According to PBE+D3(BJ), Cs2Zn3N2Se (P6/mmm, #191) has a cell volume per atom of 29 Å³/atom.
At the PBE level, ordered Zr0.5Ti0.5Si (P21/m, #11) (+0.5% equibiaxial strain in (010)) shows a cell volume per atom of 17 Å³/atom.